First-principles data

| crystal | space group | system | method | theoretical bandgap [eV] |
|---|---|---|---|---|
| orthorhombic Sn2SeTe | #38 | (001) biaxial strain, ε = +1.5% | PBE0 | 1.10 |
| RbBSe3 | P21/c | +1.6% biaxial strain in the (100) plane, other dimensions held | GGA-PBEsol | 1.49 |
| trigonal Sc2InN3 | #164 | at the lattice parameters of Sc2GaN3 | WC | 0.94 |
| rhombohedral SnGeSeTe | #160 | uniaxial strain ∥ [0001]: +3% | HSE06@PBE | 0.66 |